r²SCAN run on Au diffusion along the coincidence interface of Cu(111) with Ti-terminated TiN(111), matched at 4:3 surface cells, rotated by 30°, TiN strained by -2.4% and -2.4% (remark: this method missed its lab check; an idealized interface; may depend on the cell's width) finished: migration barrier of the Au interstitial or interstitialcy (along [-101]) = 0.92 eV, migration barrier of the Au interstitial or interstitialcy (along [1-21]) = 0.92 eV